Simulation summary

When a (110) slab of MgAu2Bi (space group P4/mmm, #123) (9.7 Å film) is calculated with BEEF-vdW, the work function Φ is 4.28 eV.